DFT results

* Ta₂WMo₆ [C2/m], (001) facet, 9.8 Å film: r2SCAN meta-GGA electron work function 3.75 eV
* Nb₃WMo₂, (010) thin film, about 8 Å thick ({100} on the underlying tetragonal axes): SOGGA electron work function 3.87 eV
* CoPd₂ [Immm], (001) facet, 4.0 Å film: BEEF-vdW electron work function 4.78 eV
* LaPdGe₂, (001) thin film, about 9 Å thick, with Lu for the outermost La: r2SCAN meta-GGA electron work function 4.35 eV
* Ca₄Mg₅Sc [P4/mmm], (110) facet, 10.7 Å film: DFT-LDA electron work function 2.24 eV
* AgAl₆ [I4/mmm], (101) facet, 8.6 Å film: GGA-PBEsol electron work function 3.96 eV
* Co2NiTe6 [P-31m], sheet, 1 layer: HSE06 hybrid DFT electron work function 5.39 eV
* SrSc₂In₃ [P4/mmm], (101) facet, 13.8 Å film: GGA-PBEsol electron work function 3.43 eV
* Ta₃TiC₂Sn₂ [P3m1], (11-20) facet, 4.8 Å film: r2SCAN meta-GGA electron work function 4.05 eV
* TiPtSi₂ [Pmn2₁], (100) facet, 10.0 Å film: HSE06 hybrid DFT electron work function 4.35 eV
* ZrCoGe [P4/nmm], (001) facet, 19.2 Å film: r2SCAN meta-GGA electron work function 2.99 eV
* Pd₂In [C2/m], (110) facet, 11.1 Å film: GGA-PBEsol electron work function 4.45 eV
* Sc₃RhCo₂Ge₃ [Amm2], (010) facet, 16.6 Å film: GGA-PBEsol electron work function 3.75 eV
* HfTa2C2 [Immm], (010) surface, 8.6 Å film: HSE06 hybrid DFT electron work function 3.69 eV
* Ti₂Pd₃ [Cmcm], (100) facet, 21.1 Å film: vdW-DF2 electron work function 5.21 eV
* NbRh3 [Pm-3m], (311) surface, 3.5 Å film: r²SCAN+rVV10 electron work function 4.43 eV
* Mg₃Ir₂Cu [Cmmm], (100) facet, 6.4 Å film: r2SCAN meta-GGA electron work function 4.15 eV
* Ir2B3 [P63/mmc], (10-10) surface, 10.7 Å film: r²SCAN+D3(BJ)-ATM electron work function 5.23 eV
* Au₆Ag₅Sn [C2/m], (010) facet, 13.1 Å film: HSE06 hybrid DFT electron work function 4.41 eV
* OsRuP₄ [P2/m], (110) facet, 7.5 Å film: GGA-PBEsol electron work function 5.05 eV
* HfW2TiO8 [Immm], (001) surface, 6.9 Å film: BEEF-vdW electron work function 5.56 eV
* Mg2NiAg [Fm-3m], (110) surface, 6.7 Å film: DFT-LDA electron work function 4.23 eV
* Mg₂PdGa₃ [P6₃/mmc], (10-10) facet, 13.6 Å film: GAM electron work function 3.69 eV
* HfZr₃Sb₂P₂ [P3m1], (11-20) facet, 9.5 Å film: HSEsol electron work function 4.09 eV
* Nb₅W₂ [I4/mmm], (100) facet, 4.8 Å film: optPBE-vdW electron work function 3.78 eV
* CaRuRhC₂ [I-4m2], (100) facet, 3.7 Å film: HSE06 hybrid DFT (remark: doubtful) electron work function 4.75 eV
* VMo [Pm-3m], (110) facet, 10.7 Å film: DFT-LDA electron work function 4.52 eV
* CrP₄ (chromium tetraphosphide), (001) thin film, about 11 Å thick: HSE06 hybrid DFT (remark: doubtful) electron work function 5.10 eV
* LaY₂ScIn₄ [R-3m], (10-10) facet, 7.6 Å film: HSE06 hybrid DFT electron work function 3.23 eV
* Mg2Ag3In [P-3m1], (10-10) surface, 12.2 Å film: r2SCAN meta-GGA electron work function 3.71 eV
* Mg₃Y₂Au₄ [P-3m1], (11-20) facet, 9.5 Å film: HSE06 hybrid DFT electron work function 3.59 eV
* Ni₂CuAl₂ [R3m], (11-20) facet, 5.3 Å film: DFT-LDA electron work function 4.46 eV